[r2SCAN] LuYCo2C2 in Pmmm, orthorhombic: formation energy = -0.38 eV per atom